First-principles data

formula & space group & functional & result \\
\hline
Fe$_2$O$_5$V & No. 15 & DFT-HSE06 & mean atomic volume 12.2 Å³ per atom \\
CaB4O7 & P41212 & DFT-HSE06 & theoretical minimum direct energy gap 8.83 eV; density ρ 3.35 g/cm3 \\